DFT results

Q: What does MGGAC give for Sc2Si4O11 (P-1) (at a pressure of 1.5 GPa) (remark: doubtful)?
A: The hole eff. mass (directional harmonic avg.) is 5.837 m0.

Q: What does r2SCAN+D3(BJ) give for LiSbO2 (P4/nmm)?
A: The hole eff. mass (directional harmonic avg.) is 0.612 m0 and the median photon energy of the optical transitions is 4.567 eV.

Q: What does DFT (LDA) give for 6H-SiC (P63mc) (+5.4% shear strain between [11-20] and [1-100])?
A: The hole eff. mass (directional harmonic avg.) is 0.666 m0.
In experiments on unstrained SiC (6H, P63mc), the hole mass is 1 m_e (single overall value).

Task: estimate the DFT-PBEsol result for Li2CrBr4 (C2/m) (ε_biax = +1.6% in the (010) plane, all other strains zero).
Answer: hole eff. mass (directional harmonic avg.) 3.699 m0, largest local spin magnetic moment μ_spin 3.394 μ_B, energy difference ΔE with respect to the unstrained lattice 1.323 meV/atom and half-trace of the in-plane stress tensor (compression negative) 0.679 GPa

Task: estimate the DFT-PBEsol result for YScSe2O6F2 (Pm).
Answer: hole eff. mass (directional harmonic avg.) 1.739 m0

Q: What does MS1 give for silver bifluoride (AgHF2) (P6_3/mmc) (+1.6% (0001) biaxial strain) (remark: doubtful)?
A: The hole eff. mass (directional harmonic avg.) is 5.116 m0.

Task: estimate the rVV10 result for C19Cr2Fe3O19Sb2 (P-1) (-3% uniaxial strain along [010], other dimensions held) (remark: doubtful: the cell isn't fully relaxed).
Answer: hole eff. mass (directional harmonic avg.) 3.838 m0, energy difference ΔE with respect to the unstrained lattice 1.196 meV/atom and tension-positive uniaxial stress -0.838 GPa

Q: What does DFT-PBEsol give for Ba3TiO5 (P-43m) (remark: doubtful)?
A: The hole eff. mass (directional harmonic avg.) is 1.085 m0.

Q: What does WC give for B6NP5 (Pmm2)?
A: The hole eff. mass (directional harmonic avg.) is 0.299 m0.

Task: estimate the HSE12s result for ScZn2SbO6 (R3) (remark: doubtful).
Answer: hole eff. mass (directional harmonic avg.) 3.624 m0

Task: estimate the SCAN result for PbBeZn2Se4 (P3m1).
Answer: hole eff. mass (directional harmonic avg.) 0.439 m0

Task: estimate the mBEEF result for Kr (Fm-3m) (+3% biaxial strain in the (111) plane, other dimensions held) (remark: doubtful).
Answer: hole eff. mass (directional harmonic avg.) 3.147 m0

Task: estimate the DFT-PBEsol result for RbKCl2F12 (R-3) (+2% (11-20) biaxial strain) (remark: doubtful).
Answer: hole eff. mass (directional harmonic avg.) 5.330 m0

Q: What does optB88-vdW give for CBr3F3Ge (C2/m) (at a pressure of 2 GPa)?
A: The hole eff. mass (directional harmonic avg.) is 1.686 m0.

Task: estimate the TASK result for K2TaNbO6 (Cm) ([001] axis strained by +2%, remaining dimensions unchanged) (remark: doubtful).
Answer: hole eff. mass (directional harmonic avg.) 1.686 m0

Q: What does DFT (r2SCAN) give for strontium hexafluorotitanate (SrTiF6) (R-3m)?
A: The hole eff. mass (directional harmonic avg.) is 2.795 m0.

Q: What does DFT (r2SCAN) give for LaPS (Pnma) (+1.5% [100] uniaxial strain)?
A: The hole eff. mass (directional harmonic avg.) is 2.010 m0, the energy difference ΔE with respect to the unstrained lattice is 1.911 meV/atom and the tension-positive uniaxial stress is 1.773 GPa.

Task: estimate the rev-vdW-DF2 result for CH7P7O4 (Pc).
Answer: hole eff. mass (directional harmonic avg.) 1.739 m0

Task: estimate the LAK result for RbKTiCl6 (I-4) (remark: doubtful).
Answer: hole eff. mass (directional harmonic avg.) 1.461 m0

Task: estimate the DFT (r2SCAN) result for ordered In0.2Sc0.8N (I4/m) (-1.5% (001) biaxial strain).
Answer: hole eff. mass (directional harmonic avg.) 0.464 m0, energy difference ΔE with respect to the unstrained lattice 7.559 meV/atom and half-trace of the in-plane stress tensor (compression negative) -6.822 GPa

Q: What does rev-vdW-DF2 give for sodium hexafluoroplatinate (Na2PtF6) (P-3m1)?
A: The hole eff. mass (directional harmonic avg.) is 3.410 m0.

Task: estimate the MN15-L result for SrTlO6Br (P312) (remark: doubtful).
Answer: hole eff. mass (directional harmonic avg.) 8.082 m0

Q: What does DFT-PBEsol give for LaTlSeTe (P-6m2)?
A: The hole eff. mass (directional harmonic avg.) is 0.309 m0, the polycrystalline shear modulus in the Voigt-Reuss-Hill approximation is 17.44 GPa, the isotropic Young's modulus in the Voigt–Reuss–Hill (VRH) scheme is 45.10 GPa, the C11 is 56.60 GPa and the C12 is 24.97 GPa.

Task: estimate the r2SCAN+D3(BJ) result for C12H12Se4 (C2/m) (at a pressure of 4.5 GPa) (remark: doubtful).
Answer: hole eff. mass (directional harmonic avg.) 0.662 m0